According to PBE+D3(BJ), an atomically thin sheet of Fe$_{4}$SeTe$_{3}$ in Amm2, orthorhombic (layer number N = 1) has a net spin moment of 0.9 Bohr magnetons per atom.
At the LDA level, the Al$_{2}$As$_{3}$Ga$_{2}$P (11$\bar{2}$0) surface in R3m, rhombohedral (7.9 Å thin film) shows a specific surface energy of 0.9 J/m^2.
According to PBE, GeO$_{16}$Si$_{6}$Sn in C2/m, monoclinic has an average electron effective mass of 0.41 m0.
At the PBE level, O$_{4}$RuTi in P$\bar{4}$2$_{1}$m, tetragonal shows a N(E) within ~0.4 eV of E$_{F}$ of 0.524 states/eV per atom.